Relaxed structures from a DFT study of P on Si's site at the Si core of the basal 90° Shockley partial in SiC (P63mc)

They can include metastable forms and reference structures, such as a clean host or a free molecule. Learned potentials proposed many of the starting structures, and made any amorphous part.

The defect in the dipole's cell (C448PSi447, net moment 1 μB), relaxed in r2SCAN:
896
Lattice="19.5304 -20.1947 -1.4829 17.7455 20.1947 1.5496 0 0 12.3107" pbc="T T T"
C 7.013 -2.98 -0.085
Si 5.335 -2.254 -0.103
C 19.106 -17.97 -0.029
Si 20.903 -17.345 -0.032
C 20.985 -15.45 -0.009
C 15.689 -15.426 -0.006
Si 17.463 -14.802 -0.004
Si 22.777 -14.826 -0.003
C 17.499 -12.908 0.016
C 22.815 -12.919 0.022
Si 15.735 -12.278 0.018
Si 21.042 -12.285 0.021
Si 26.389 -12.312 0.045
C 10.428 -10.42 0.026
C 15.735 -10.398 0.035
C 21.052 -10.389 0.039
Si 13.962 -9.781 0.035
Si 19.272 -9.76 0.041
Si 24.619 -9.745 0.048
C 8.648 -7.954 0.006
Si 10.42 -7.359 0.038
C 31.814 -5.315 0.031
Si 6.936 -4.854 -0.033
Si 28.18 -4.569 0.04
C 33.737 -2.81 0.001
C 28.167 -2.59 0.016
Si 31.967 -2.149 -0.008
C 26.399 -10.393 0.05
C 13.941 -7.902 0.053
C 19.25 -7.863 0.059
C 24.616 -7.827 0.061
C 29.973 -7.821 0.052
Si 15.695 -7.26 0.061
Si 21.021 -7.229 0.063
Si 26.4 -7.174 0.062
C 10.412 -5.509 0.062
C 15.643 -5.376 0.084
C 20.967 -5.338 0.082
C 26.384 -5.251 0.074
Si 12.139 -4.82 0.085
Si 17.391 -4.727 0.087
Si 22.735 -4.691 0.086
C 12.084 -2.934 0.131
C 17.275 -2.835 0.109
C 22.615 -2.798 0.109
Si 15.48 -2.219 0.121
Si 20.786 -2.185 0.107
Si 26.218 -2.073 0.117
C 15.252 -0.333 0.148
C 20.561 -0.303 0.121
Si 18.759 0.323 0.119
Si 10.32 -2.408 0.156
Si 13.425 0.279 0.196
Si 23.993 0.375 0.163
C 25.771 -0.201 0.268
C 9.898 -0.574 0.451
C 8.309 -0.559 1.101
C 4.439 -2.876 1.448
Si 7.891 -2.392 1.441
C 2.934 -0.318 1.414
C 29.606 -0.184 1.399
Si 4.761 0.293 1.365
C 4.94 2.184 1.43
Si 6.779 2.769 1.438
Si 18.248 -17.333 1.513
C 23.658 -15.47 1.532
C 18.33 -15.441 1.531
Si 14.832 -14.78 1.536
Si 20.111 -14.811 1.534
Si 7.767 -7.352 1.538
C 7.78 -5.496 1.521
C 31 -2.757 1.542
Si 2.716 -2.214 1.452
Si 34.673 -2.185 1.533
Si 29.21 -2.042 1.526
C 34.885 -0.292 1.501
Si 36.687 0.333 1.507
Si 31.405 0.383 1.472
C 31.585 2.272 1.518
Si 33.36 2.88 1.525
Si 28.171 3.003 1.536
C 6.821 4.678 1.494
Si 29.946 5.441 1.549
Si 10.43 10.442 1.543
C 15.801 12.31 1.531
C 21.101 12.282 1.534
Si 17.586 12.932 1.528
Si 22.872 12.886 1.535
Si 12.243 12.977 1.53
C 17.646 14.824 1.507
C 22.91 14.762 1.511
Si 14.101 15.486 1.507
Si 19.437 15.452 1.501
C 19.557 17.349 1.471
Si 17.814 17.996 1.474
C 14.856 -12.897 1.554
C 20.152 -12.912 1.556
C 25.489 -12.943 1.576
Si 13.09 -12.275 1.556
Si 18.383 -12.283 1.558
Si 23.713 -12.293 1.567
C 13.087 -10.409 1.57
C 18.388 -10.394 1.576
C 23.726 -10.386 1.582
Si 11.313 -9.809 1.568
Si 16.613 -9.765 1.578
Si 21.942 -9.753 1.582
Si 27.292 -9.743 1.593
C 11.302 -7.947 1.578
C 16.588 -7.876 1.597
C 21.928 -7.849 1.599
C 27.297 -7.814 1.598
Si 13.053 -7.299 1.593
Si 18.351 -7.243 1.601
Si 23.707 -7.207 1.603
Si 29.08 -7.166 1.59
C 13.018 -5.425 1.619
C 18.294 -5.355 1.622
C 23.664 -5.307 1.619
C 29.094 -5.23 1.579
Si 9.543 -4.918 1.602
Si 14.751 -4.753 1.628
Si 20.052 -4.713 1.625
Si 30.927 -4.657 1.568
Si 25.445 -4.643 1.62
C 19.931 -2.82 1.645
C 25.347 -2.743 1.648
Si 18.122 -2.201 1.649
C 10.509 2.086 1.648
C 15.934 2.202 1.646
C 21.24 2.23 1.635
C 26.422 2.339 1.628
Si 12.302 2.77 1.646
Si 17.696 2.838 1.634
Si 22.975 2.881 1.632
C 12.236 4.674 1.603
C 17.612 4.727 1.607
C 22.916 4.762 1.604
C 28.171 4.852 1.552
Si 8.627 5.289 1.56
Si 14.019 5.333 1.601
Si 19.376 5.366 1.602
Si 24.661 5.426 1.594
C 8.636 7.222 1.554
C 13.991 7.241 1.577
C 19.338 7.258 1.58
C 24.642 7.296 1.577
C 29.951 7.312 1.565
Si 12.204 7.866 1.569
Si 17.558 7.88 1.576
Si 22.868 7.892 1.577
Si 28.179 7.917 1.567
C 12.206 9.78 1.551
C 17.55 9.771 1.556
C 22.857 9.764 1.561
Si 15.776 10.408 1.551
Si 21.089 10.396 1.555
Si 26.397 10.377 1.566
C 9.558 -3.088 1.666
C 14.65 -2.86 1.659
Si 12.867 -2.26 1.68
Si 23.476 -2.153 1.65
C 17.914 -0.316 1.662
C 23.183 -0.279 1.69
Si 16.102 0.309 1.678
Si 21.395 0.338 1.664
C 12.576 -0.377 1.762
P 26.629 0.524 1.759
Si 10.705 0.186 1.891
Si 7.493 0.207 2.748
C 5.621 -0.36 2.876
Si 28.851 0.536 2.942
C 19.107 -17.969 3.049
Si 20.904 -17.345 3.046
Si 6.936 -4.854 3.045
C 7.013 -2.98 2.993
Si 5.335 -2.254 2.974
C 32.257 -0.264 3.009
Si 2.076 0.321 2.962
Si 34.047 0.347 3.039
C 7.686 2.106 2.967
C 2.243 2.213 2.985
Si 4.057 2.827 2.977
Si 5.931 5.334 3.034
C 14.978 14.841 3.048
C 20.291 14.807 3.045
Si 22.072 15.421 3.041
Si 16.781 15.465 3.043
C 16.899 17.363 3.018
C 15.691 -15.424 3.071
C 20.985 -15.45 3.069
Si 17.464 -14.801 3.074
Si 22.777 -14.825 3.075
C 17.5 -12.908 3.093
C 22.815 -12.919 3.1
Si 15.736 -12.277 3.095
Si 21.042 -12.285 3.099
Si 26.389 -12.311 3.123
C 10.428 -10.419 3.103
C 15.736 -10.397 3.113
C 21.052 -10.389 3.117
C 26.399 -10.393 3.128
Si 13.962 -9.781 3.113
Si 19.272 -9.759 3.119
Si 24.62 -9.744 3.125
C 8.648 -7.954 3.083
C 13.94 -7.902 3.13
C 19.25 -7.863 3.137
C 24.616 -7.826 3.139
C 29.974 -7.822 3.129
Si 10.42 -7.359 3.116
Si 15.695 -7.26 3.138
Si 21.022 -7.229 3.141
Si 26.4 -7.173 3.14
C 10.412 -5.509 3.14
C 31.816 -5.317 3.108
C 26.386 -5.249 3.15
Si 28.183 -4.569 3.118
C 33.743 -2.813 3.078
C 28.176 -2.59 3.093
Si 31.976 -2.149 3.069
C 34.21 2.239 3.06
C 28.999 2.387 3.063
Si 9.544 2.693 3.139
Si 30.767 2.935 3.062
C 9.528 4.628 3.118
C 14.934 4.711 3.146
C 20.273 4.738 3.146
C 25.547 4.819 3.127
C 30.81 4.811 3.084
Si 11.32 5.298 3.132
Si 16.708 5.354 3.141
Si 22.027 5.382 3.14
Si 27.3 5.461 3.099
C 11.31 7.222 3.11
C 16.67 7.253 3.118
C 21.995 7.267 3.119
C 27.294 7.321 3.104
Si 9.531 7.868 3.094
Si 14.884 7.874 3.113
Si 20.219 7.883 3.116
Si 25.52 7.909 3.112
C 9.537 9.792 3.083
C 14.882 9.773 3.093
C 20.207 9.767 3.097
C 25.511 9.77 3.106
Si 13.105 10.418 3.087
Si 18.438 10.404 3.091
Si 23.738 10.384 3.098
C 13.128 12.33 3.07
C 18.459 12.299 3.07
C 23.74 12.257 3.079
Si 14.921 12.945 3.067
Si 20.235 12.918 3.068
C 15.643 -5.376 3.162
C 20.967 -5.337 3.16
Si 12.139 -4.82 3.162
Si 17.391 -4.728 3.165
Si 22.736 -4.69 3.164
C 12.083 -2.934 3.209
C 17.275 -2.835 3.187
C 22.617 -2.797 3.188
Si 10.32 -2.408 3.233
Si 15.479 -2.219 3.199
Si 20.788 -2.186 3.186
Si 26.234 -2.07 3.174
C 15.252 -0.334 3.226
C 20.565 -0.303 3.204
C 25.837 -0.189 3.245
Si 18.762 0.323 3.2
Si 24.027 0.376 3.22
C 13.243 2.171 3.198
C 18.6 2.216 3.177
C 23.858 2.262 3.172
Si 15.017 2.819 3.181
Si 20.351 2.852 3.171
Si 25.562 2.959 3.173
Si 13.425 0.279 3.274
C 9.898 -0.574 3.529
C 8.309 -0.559 4.178
Si 4.761 0.293 4.443
C 4.439 -2.876 4.525
Si 7.891 -2.392 4.519
Si 2.716 -2.214 4.53
C 2.934 -0.318 4.492
C 29.688 -0.2 4.465
Si 31.449 0.382 4.546
C 4.94 2.184 4.508
Si 6.779 2.769 4.516
C 19.558 17.349 4.548
C 18.011 19.892 4.527
Si 18.249 -17.332 4.591
C 23.658 -15.47 4.609
C 18.331 -15.44 4.609
Si 14.835 -14.777 4.613
Si 20.112 -14.811 4.612
C 14.858 -12.894 4.632
C 20.152 -12.912 4.634
Si 13.092 -12.273 4.634
Si 18.383 -12.282 4.636
Si 23.713 -12.292 4.645
C 13.088 -10.407 4.648
Si 11.313 -9.809 4.645
Si 7.767 -7.352 4.616
C 7.78 -5.496 4.598
Si 30.931 -4.66 4.645
C 31.011 -2.763 4.619
Si 34.676 -2.185 4.611
Si 29.227 -2.045 4.603
C 34.891 -0.292 4.582
Si 36.69 0.333 4.586
C 31.594 2.274 4.594
Si 33.366 2.882 4.601
Si 28.165 3.023 4.619
C 6.821 4.678 4.571
C 28.179 4.869 4.629
Si 8.627 5.289 4.638
Si 29.949 5.449 4.627
C 8.636 7.222 4.632
C 29.954 7.318 4.642
Si 12.204 7.866 4.647
Si 28.18 7.918 4.645
C 12.206 9.78 4.628
C 17.551 9.771 4.634
C 22.857 9.764 4.639
Si 10.43 10.442 4.621
Si 15.776 10.408 4.628
Si 21.089 10.396 4.633
Si 26.397 10.378 4.644
C 15.801 12.31 4.609
C 21.101 12.282 4.611
Si 17.586 12.932 4.606
Si 22.872 12.886 4.612
Si 12.244 12.976 4.607
C 17.647 14.824 4.585
C 22.91 14.763 4.589
Si 14.103 15.485 4.584
Si 19.437 15.452 4.579
Si 17.814 17.995 4.551
C 25.489 -12.943 4.654
C 18.388 -10.393 4.654
C 23.726 -10.386 4.66
Si 16.613 -9.765 4.655
Si 21.943 -9.752 4.66
Si 27.292 -9.743 4.67
C 11.301 -7.947 4.655
C 16.588 -7.875 4.674
C 21.929 -7.847 4.677
C 27.297 -7.813 4.676
Si 13.053 -7.299 4.671
Si 18.351 -7.243 4.679
Si 23.708 -7.204 4.68
Si 29.081 -7.166 4.667
C 13.018 -5.425 4.697
C 18.294 -5.355 4.7
C 23.668 -5.303 4.697
C 29.096 -5.231 4.657
Si 9.543 -4.918 4.68
Si 14.751 -4.753 4.705
Si 20.053 -4.713 4.703
Si 25.449 -4.634 4.695
C 9.558 -3.088 4.744
C 14.65 -2.86 4.736
C 19.932 -2.821 4.723
C 25.358 -2.725 4.717
Si 18.123 -2.201 4.727
Si 23.488 -2.152 4.726
C 17.915 -0.316 4.74
Si 21.419 0.339 4.739
C 10.509 2.086 4.726
C 15.935 2.202 4.724
C 21.246 2.23 4.713
C 26.431 2.391 4.702
Si 12.302 2.77 4.724
Si 17.697 2.838 4.712
Si 22.983 2.876 4.712
C 12.236 4.674 4.681
C 17.613 4.727 4.685
C 22.92 4.759 4.681
Si 14.019 5.333 4.679
Si 19.377 5.366 4.68
Si 24.664 5.424 4.67
C 13.991 7.241 4.655
C 19.338 7.258 4.658
C 24.644 7.295 4.653
Si 17.558 7.88 4.654
Si 22.869 7.892 4.655
Si 12.867 -2.26 4.758
C 12.576 -0.377 4.84
C 23.228 -0.276 4.761
Si 16.102 0.309 4.756
Si 26.677 0.544 4.864
Si 10.705 0.186 4.969
Si 7.493 0.207 5.825
Si 28.856 0.544 5.94
C 5.621 -0.36 5.954
Si 2.076 0.321 6.04
C 7.686 2.106 6.045
C 19.107 -17.969 6.128
Si 20.904 -17.345 6.124
C 15.691 -15.425 6.149
C 20.985 -15.45 6.147
Si 6.936 -4.854 6.122
C 7.013 -2.98 6.071
Si 5.335 -2.254 6.052
Si 31.979 -2.149 6.147
C 32.266 -0.265 6.094
Si 34.052 0.348 6.121
C 2.243 2.214 6.063
C 34.211 2.24 6.138
C 29.013 2.398 6.135
Si 4.057 2.827 6.055
Si 30.772 2.943 6.138
Si 5.931 5.334 6.112
C 13.128 12.33 6.149
C 18.459 12.299 6.148
Si 14.921 12.945 6.145
Si 20.235 12.918 6.146
C 14.979 14.84 6.126
C 20.291 14.807 6.123
Si 22.072 15.421 6.119
Si 16.781 15.465 6.12
C 16.901 17.362 6.096
Si 17.464 -14.801 6.152
Si 22.777 -14.825 6.152
C 17.5 -12.908 6.171
C 22.815 -12.919 6.178
Si 15.737 -12.277 6.174
Si 21.042 -12.285 6.177
Si 26.389 -12.311 6.2
C 10.428 -10.418 6.182
C 15.736 -10.397 6.191
C 21.052 -10.389 6.195
C 26.399 -10.392 6.206
Si 13.962 -9.78 6.191
Si 19.272 -9.759 6.197
Si 24.62 -9.744 6.203
C 8.648 -7.954 6.161
C 13.94 -7.902 6.208
C 19.25 -7.862 6.215
C 24.617 -7.826 6.216
C 29.974 -7.822 6.207
Si 10.42 -7.359 6.194
Si 15.695 -7.26 6.216
Si 21.023 -7.229 6.219
Si 26.4 -7.17 6.217
C 10.412 -5.509 6.217
C 15.643 -5.376 6.24
C 20.969 -5.337 6.237
C 31.817 -5.317 6.187
C 26.385 -5.246 6.226
Si 12.138 -4.82 6.24
Si 17.391 -4.728 6.243
Si 22.738 -4.689 6.241
Si 28.184 -4.568 6.194
C 33.745 -2.814 6.156
C 28.178 -2.595 6.166
Si 9.544 2.693 6.216
Si 20.354 2.851 6.248
Si 25.571 2.963 6.242
C 9.527 4.628 6.195
C 14.934 4.711 6.224
C 20.274 4.737 6.222
C 25.546 4.827 6.21
C 30.815 4.817 6.16
Si 11.319 5.298 6.21
Si 16.708 5.354 6.219
Si 22.03 5.381 6.217
Si 27.301 5.465 6.176
C 11.31 7.222 6.187
C 16.67 7.253 6.196
C 21.996 7.266 6.197
C 27.294 7.325 6.182
Si 9.53 7.868 6.172
Si 14.884 7.874 6.191
Si 20.219 7.883 6.194
Si 25.52 7.909 6.19
C 9.537 9.792 6.16
C 14.882 9.773 6.171
C 20.208 9.767 6.175
C 25.511 9.77 6.183
Si 13.105 10.418 6.165
Si 18.438 10.404 6.169
Si 23.738 10.384 6.175
C 23.74 12.257 6.156
C 12.083 -2.934 6.287
C 17.275 -2.835 6.264
C 22.623 -2.795 6.262
Si 10.32 -2.408 6.311
Si 15.479 -2.219 6.277
Si 20.793 -2.186 6.262
Si 26.233 -2.065 6.265
C 15.252 -0.334 6.303
C 20.577 -0.303 6.276
Si 18.768 0.323 6.274
Si 24.058 0.37 6.313
C 13.243 2.171 6.275
C 18.603 2.215 6.254
C 23.866 2.259 6.252
Si 15.017 2.819 6.258
C 25.855 -0.214 6.381
Si 13.425 0.279 6.351
C 9.898 -0.574 6.607
C 8.309 -0.559 7.256
C 29.644 -0.192 7.512
Si 4.761 0.293 7.521
C 4.439 -2.876 7.603
Si 7.891 -2.392 7.596
Si 2.716 -2.214 7.608
C 2.934 -0.318 7.57
Si 31.426 0.385 7.613
C 4.94 2.184 7.586
Si 6.779 2.769 7.594
C 6.821 4.678 7.649
C 19.558 17.349 7.626
Si 17.815 17.995 7.63
C 18.012 19.892 7.607
Si 18.246 -17.333 7.669
C 23.658 -15.47 7.687
C 18.329 -15.441 7.687
Si 14.833 -14.778 7.691
Si 20.111 -14.811 7.69
C 14.857 -12.895 7.709
C 20.152 -12.912 7.711
C 25.489 -12.943 7.732
Si 13.091 -12.274 7.711
Si 18.383 -12.283 7.713
Si 23.713 -12.293 7.722
C 13.087 -10.408 7.726
C 18.388 -10.394 7.732
C 23.726 -10.386 7.738
Si 11.313 -9.809 7.724
Si 16.613 -9.765 7.733
Si 21.942 -9.752 7.738
Si 27.291 -9.742 7.748
C 11.301 -7.947 7.733
Si 7.767 -7.352 7.693
Si 13.053 -7.299 7.749
Si 29.081 -7.166 7.745
C 7.78 -5.496 7.676
C 29.095 -5.231 7.735
Si 30.928 -4.658 7.723
C 31.005 -2.759 7.696
Si 34.675 -2.185 7.69
Si 29.216 -2.045 7.672
C 34.89 -0.292 7.665
Si 36.69 0.333 7.666
C 31.591 2.275 7.67
Si 33.364 2.882 7.679
Si 28.168 3.019 7.691
C 28.179 4.867 7.704
Si 8.627 5.289 7.716
Si 24.664 5.427 7.748
Si 29.949 5.449 7.703
C 8.636 7.222 7.71
C 13.991 7.241 7.733
C 19.339 7.258 7.735
C 24.643 7.298 7.732
C 29.954 7.318 7.72
Si 12.204 7.866 7.724
Si 17.558 7.88 7.732
Si 22.869 7.893 7.732
Si 28.18 7.919 7.722
C 12.206 9.78 7.706
C 17.551 9.771 7.712
C 22.857 9.765 7.717
Si 10.43 10.442 7.699
Si 15.777 10.408 7.706
Si 21.089 10.396 7.71
Si 26.397 10.377 7.721
C 15.801 12.31 7.687
C 21.1 12.282 7.689
Si 17.586 12.932 7.683
Si 22.872 12.886 7.69
Si 12.244 12.976 7.685
C 17.647 14.824 7.663
C 22.91 14.763 7.666
Si 14.104 15.485 7.662
Si 19.437 15.452 7.657
C 16.588 -7.875 7.752
C 21.928 -7.848 7.754
C 27.296 -7.812 7.753
Si 18.351 -7.242 7.757
Si 23.707 -7.205 7.758
C 13.018 -5.426 7.775
C 18.294 -5.355 7.777
C 23.666 -5.306 7.774
Si 9.543 -4.918 7.757
Si 14.751 -4.753 7.783
Si 20.053 -4.713 7.78
Si 25.447 -4.638 7.776
C 9.558 -3.088 7.821
C 14.65 -2.86 7.814
C 19.933 -2.82 7.798
C 25.354 -2.739 7.803
Si 12.867 -2.26 7.835
Si 18.124 -2.201 7.803
Si 23.489 -2.152 7.805
C 17.916 -0.316 7.814
C 23.222 -0.276 7.843
Si 16.103 0.309 7.831
Si 21.418 0.339 7.817
C 10.509 2.086 7.803
C 15.935 2.202 7.801
C 21.247 2.23 7.79
C 26.431 2.387 7.783
Si 12.302 2.77 7.801
Si 17.698 2.838 7.789
Si 22.985 2.875 7.787
C 12.236 4.674 7.758
C 17.613 4.727 7.762
C 22.92 4.759 7.759
Si 14.019 5.333 7.756
Si 19.377 5.365 7.757
C 12.576 -0.377 7.917
Si 10.705 0.186 8.046
Si 26.635 0.54 7.993
Si 7.493 0.207 8.903
C 5.622 -0.36 9.031
Si 28.832 0.546 9.006
C 7.013 -2.98 9.148
Si 5.335 -2.254 9.13
Si 2.076 0.321 9.119
C 7.686 2.106 9.123
C 2.243 2.213 9.141
Si 4.057 2.827 9.133
C 19.105 -17.97 9.205
Si 20.902 -17.345 9.202
C 20.985 -15.45 9.225
C 15.689 -15.426 9.226
Si 17.462 -14.802 9.229
Si 22.777 -14.826 9.23
C 17.499 -12.908 9.249
C 8.648 -7.954 9.239
Si 6.936 -4.854 9.2
C 33.739 -2.811 9.234
C 28.17 -2.596 9.244
Si 31.97 -2.148 9.225
C 32.24 -0.262 9.168
Si 34.038 0.349 9.197
C 34.207 2.239 9.216
C 29.008 2.394 9.212
Si 30.768 2.941 9.215
C 30.812 4.815 9.237
Si 5.931 5.334 9.189
Si 9.53 7.869 9.249
C 9.537 9.792 9.238
C 14.882 9.773 9.248
Si 13.105 10.418 9.243
Si 18.438 10.404 9.247
C 13.128 12.33 9.227
C 18.459 12.299 9.226
C 23.74 12.257 9.234
Si 14.921 12.945 9.223
Si 20.235 12.918 9.224
C 14.979 14.841 9.205
C 20.291 14.807 9.201
Si 22.072 15.421 9.196
Si 16.781 15.465 9.199
C 16.9 17.362 9.175
C 22.815 -12.919 9.255
Si 15.736 -12.278 9.251
Si 21.042 -12.285 9.255
Si 26.389 -12.311 9.278
C 10.428 -10.42 9.26
C 15.736 -10.398 9.268
C 21.052 -10.389 9.273
C 26.399 -10.393 9.283
Si 13.962 -9.781 9.269
Si 19.272 -9.759 9.274
Si 24.619 -9.744 9.281
C 13.94 -7.902 9.286
C 19.25 -7.863 9.293
C 24.616 -7.827 9.294
C 29.973 -7.821 9.285
Si 10.42 -7.359 9.272
Si 15.695 -7.26 9.294
Si 21.022 -7.229 9.296
Si 26.399 -7.172 9.295
C 10.412 -5.509 9.295
C 15.643 -5.376 9.317
C 20.968 -5.337 9.315
C 31.814 -5.315 9.265
C 26.383 -5.249 9.307
Si 12.138 -4.82 9.318
Si 17.391 -4.728 9.32
Si 22.737 -4.69 9.318
Si 28.181 -4.569 9.271
C 17.275 -2.835 9.341
C 22.619 -2.797 9.34
Si 20.79 -2.186 9.339
Si 26.224 -2.071 9.348
Si 18.764 0.323 9.35
C 18.601 2.216 9.331
C 23.862 2.26 9.333
Si 9.544 2.693 9.294
Si 15.017 2.819 9.335
Si 20.352 2.852 9.324
Si 25.568 2.965 9.318
C 9.528 4.628 9.273
C 14.934 4.711 9.301
C 20.273 4.738 9.3
C 25.545 4.827 9.289
Si 11.32 5.298 9.287
Si 16.708 5.354 9.296
Si 22.029 5.381 9.294
Si 27.301 5.462 9.252
C 11.31 7.222 9.265
C 16.67 7.253 9.274
C 21.995 7.267 9.274
C 27.295 7.323 9.26
Si 14.884 7.874 9.268
Si 20.219 7.883 9.271
Si 25.52 7.908 9.269
C 20.208 9.767 9.252
C 25.511 9.769 9.262
Si 23.738 10.384 9.253
C 12.083 -2.935 9.364
Si 10.32 -2.408 9.389
Si 15.48 -2.219 9.354
C 15.252 -0.334 9.38
C 20.568 -0.303 9.351
Si 13.425 0.279 9.428
Si 24.037 0.369 9.4
C 13.243 2.171 9.353
C 25.827 -0.221 9.495
C 9.898 -0.574 9.684
C 8.309 -0.559 10.334
C 2.935 -0.318 10.647
C 29.607 -0.187 10.6
Si 4.761 0.293 10.599
Si 18.245 -17.334 10.747
C 4.439 -2.876 10.681
Si 7.891 -2.392 10.674
Si 2.716 -2.214 10.685
C 34.88 -0.291 10.74
Si 36.685 0.333 10.743
Si 31.402 0.385 10.693
C 4.94 2.184 10.663
C 31.585 2.274 10.748
Si 6.779 2.769 10.671
C 6.821 4.678 10.727
C 17.646 14.824 10.741
C 22.91 14.762 10.744
Si 14.101 15.486 10.74
Si 19.437 15.452 10.735
C 19.557 17.349 10.704
Si 17.814 17.996 10.708
C 18.011 19.892 10.686
C 23.658 -15.47 10.765
C 18.328 -15.442 10.765
Si 14.831 -14.78 10.769
Si 20.11 -14.812 10.767
C 14.856 -12.897 10.787
C 20.151 -12.912 10.789
C 25.489 -12.943 10.809
Si 13.09 -12.276 10.789
Si 18.383 -12.283 10.791
Si 23.713 -12.293 10.8
C 13.087 -10.409 10.804
C 18.388 -10.394 10.809
C 23.726 -10.387 10.815
Si 11.313 -9.81 10.801
Si 16.613 -9.766 10.811
Si 21.942 -9.753 10.815
Si 27.291 -9.743 10.826
C 11.302 -7.948 10.811
C 16.588 -7.876 10.83
C 21.928 -7.848 10.832
C 27.296 -7.814 10.831
Si 7.767 -7.352 10.771
Si 13.053 -7.299 10.827
Si 18.351 -7.243 10.834
Si 23.707 -7.206 10.836
Si 29.08 -7.166 10.823
C 7.78 -5.496 10.754
C 29.092 -5.23 10.813
Si 9.543 -4.918 10.835
Si 30.925 -4.656 10.801
C 30.998 -2.756 10.774
Si 34.671 -2.185 10.767
Si 29.206 -2.043 10.751
Si 33.359 2.88 10.757
Si 28.167 3.013 10.77
C 12.236 4.674 10.836
C 17.612 4.727 10.84
C 22.918 4.761 10.837
C 28.178 4.862 10.783
Si 8.627 5.289 10.793
Si 14.019 5.333 10.834
Si 19.377 5.366 10.834
Si 24.663 5.424 10.826
Si 29.948 5.446 10.781
C 8.636 7.222 10.787
C 13.991 7.241 10.81
C 19.338 7.258 10.813
C 24.643 7.295 10.812
C 29.953 7.316 10.797
Si 12.204 7.866 10.802
Si 17.558 7.88 10.809
Si 22.869 7.892 10.81
Si 28.179 7.917 10.8
C 12.206 9.78 10.784
C 17.55 9.771 10.789
C 22.857 9.764 10.794
Si 10.43 10.442 10.777
Si 15.776 10.408 10.784
Si 21.089 10.396 10.788
Si 26.397 10.377 10.799
C 15.801 12.31 10.765
C 21.101 12.282 10.767
Si 17.586 12.932 10.761
Si 22.872 12.886 10.768
Si 12.243 12.977 10.763
C 13.018 -5.425 10.852
C 18.294 -5.355 10.855
C 23.665 -5.306 10.852
Si 14.751 -4.753 10.861
Si 20.052 -4.713 10.857
Si 25.445 -4.64 10.856
C 9.558 -3.088 10.899
C 14.651 -2.86 10.891
C 19.931 -2.82 10.876
C 25.346 -2.736 10.886
Si 12.867 -2.26 10.913
Si 18.122 -2.201 10.88
Si 23.478 -2.153 10.884
C 17.914 -0.316 10.892
C 23.194 -0.278 10.921
Si 16.102 0.309 10.909
Si 21.401 0.338 10.894
C 10.509 2.086 10.881
C 15.934 2.202 10.879
C 21.241 2.23 10.867
C 26.427 2.385 10.861
Si 12.302 2.77 10.879
Si 17.697 2.838 10.866
Si 22.977 2.878 10.862
C 12.576 -0.377 10.995
Si 10.705 0.186 11.124
Si 26.61 0.537 11.081
Si 7.493 0.207 11.981
C 5.622 -0.36 12.109
Si 28.798 0.536 12.129
C 32.227 -0.262 12.246
Si 2.076 0.321 12.195
C 7.686 2.106 12.2
C 2.243 2.213 12.218
Si 4.057 2.827 12.21
Si 34.031 0.348 12.275
C 34.204 2.239 12.294
C 29.003 2.388 12.293
Si 30.764 2.936 12.294
C 30.81 4.811 12.316
Si 5.931 5.334 12.267
Si 27.3 5.457 12.331
C 11.31 7.222 12.343
C 27.294 7.319 12.338
Si 9.531 7.868 12.327
Si 14.884 7.874 12.346
Si 20.218 7.883 12.349
Si 25.52 7.908 12.346
C 9.537 9.792 12.316
C 14.882 9.773 12.326
C 20.207 9.767 12.33
C 25.511 9.769 12.339
Si 13.105 10.418 12.32
Si 18.438 10.404 12.325
Si 23.738 10.384 12.331
C 13.127 12.33 12.304
C 18.459 12.299 12.303
C 23.74 12.257 12.312
Si 14.921 12.945 12.3
Si 20.235 12.918 12.301
C 14.978 14.841 12.282
C 20.291 14.807 12.278
Si 22.072 15.421 12.274
Si 16.78 15.466 12.276
C 16.898 17.363 12.252
C 13.243 2.171 12.43
C 18.599 2.216 12.409
C 23.851 2.262 12.409
Si 9.544 2.693 12.372
Si 15.017 2.819 12.413
Si 20.349 2.852 12.402
Si 25.557 2.957 12.389
C 9.528 4.628 12.351
C 14.934 4.711 12.379
C 20.272 4.738 12.378
C 25.545 4.818 12.372
Si 11.32 5.298 12.365
Si 16.708 5.354 12.374
Si 22.027 5.382 12.372
C 16.67 7.253 12.351
C 21.994 7.267 12.352
C 18.011 19.891 13.761
